Calculations on the band of the rock of CH3 bonded to C (mixed with the rock of CH2 bonded to C and N; the 3rd highest in wavenumber of 3 such; 2 modes per cell) at the reacting site after the step N-H* + Hf(NEtMe)4 → N-Hf(NEtMe)3* + HNEtMe on α-cristobalite SiO2(101) with 4.9 NH2 per nm² (1.6 nm² cell) with GGA-PBEsol (remark: such values missed their lab check in r2SCAN+rVV10; one of several forms of this termination; the product may have lower forms) yield a harmonic wavenumber (intensity-weighted mean) of 762 cm-1.